Ca₃Ge₂As₄ in P2₁/c, sulfur dopant on an arsenic site (S_As), 4e Wyckoff site, (x, y, z) = (0.0, 0.56, 0.75) by r²SCAN with HSE06 band edges (remark: further charges may be stable) -> (+1/-1) level relative to the valence band maximum 0.95 eV, (+1/-1) level's depth below the conduction band minimum 0.27 eV
Co2(OH)3Cl in C2/m, (100) surface, ending in O2H2 over 2 Co, from the bulk band edges by r²SCAN+U -> ionisation energy 5.60 eV
Nb₂BN(001) surface in Cmcm, Nb₂BN termination above Nb₂BN by r2SCAN -> surface energy γ 3.05 J/m^2
CuPtF6 in P-1, (01-1) surface, ending in half a plane of F over half a plane of F and 2 F by r2SCAN -> surface energy γ 0.35 J/m^2